Simulation summary

germanium, (V_Ge + In_Ge) complex, at the measured lattice, charge 0, spin 1/2, about C2h symmetry, nucleus: Ge with 4 Ge at 2.45 to 2.49 Å, 2.49 Å from the atom with the most spin, mean of 2 alike / DD-PBE0 on HSE06 geometries (remark: probably depends on the cell's size; sensitive to the k-mesh) / net spin within the atom's Voronoi cell: 0.010 electrons
m-zirconium oxide, (O_i + Cl_O) complex, charge -2, spin 1/2, on the O site with 3 Zr at a mean 2.09 Å, about C1 symmetry, nucleus: Zr with 7 O at 2.05 to 2.28 Å, 5.63 Å from the atom with the most spin / DD-PBE0 on HSE06 geometries / net spin within the atom's Voronoi cell: 0.004 electrons
bixbyite indium sesquioxide in Ia-3, (V_In + Zr_In) complex, charge -1, spin 1/2, on the In site with 6 O at a mean 2.18 Å and the In site with 6 O at a mean 2.19 Å, about C1 symmetry, nucleus: In with 6 O at 2.10 to 2.27 Å, 2.22 Å from the atom with the most spin / r2SCAN on HSE06 geometries (remark: this charge is never the stable one) / net spin within the atom's Voronoi cell: -0.007 electrons
monoclinic hafnium dioxide, (Nb_Hf + Ba_Hf) complex, charge 0, spin 1/2, about C1 symmetry, nucleus: Hf with 7 O at 1.97 to 2.46 Å, 2.26 Å from the atom with the most spin / HSE06 (remark: this charge is never the stable one) / net spin within the atom's Voronoi cell: -0.013 electrons / integrated s spin density inside the atomic PAW sphere: -0.001 electrons / PAW-sphere p spin population of the atom: -0.001 electrons / d-projected spin magnetization within the atom's PAW sphere: -0.013 electrons
4H-SiC in P63mc, F on C's site next to Ge on Si's site, 4H polytype, charge 0, spin 1/2, on the hexagonal site of Si and the quasi-cubic site of C, about C1 symmetry, nucleus: C with 4 Si at 1.87 to 1.90 Å, 4.41 Å from the atom with the most spin / r2SCAN on HSE06 geometries / net spin within the atom's Voronoi cell: 0.018 electrons
magnesium monoxide, point defect Tc_Mg, charge +3, spin 1, about D4h symmetry, nucleus: Tc with 6 O at 1.93 to 2.01 Å, part of the defect and with the most spin / r2SCAN on HSE06 geometries / net spin within the atom's Voronoi cell: 1.524 electrons
A-type lanthanum(III) oxide, (H_i + V_O) complex, charge -3, spin 1, on the O site with 4 La at a mean 2.39 Å, about C3v symmetry, nucleus: La with 1 H at 2.29 Å and 6 O at 2.39 to 3.01 Å, with the most spin, mean of 3 alike / r2SCAN on HSE06 geometries (remark: not fully relaxed) / net spin within the atom's Voronoi cell: 0.219 electrons
gallium monophosphide, point defect Hg_Ga, charge 0, spin 1/2, about Cs symmetry, nucleus: Ga with 4 P at 2.34 to 2.37 Å, 2.34 Å from the atom with the most spin, mean of 2 alike / PBEsol on HSE06 geometries (remark: probably depends on the cell's size; sensitive to the k-mesh) / net spin within the atom's Voronoi cell: 0.005 electrons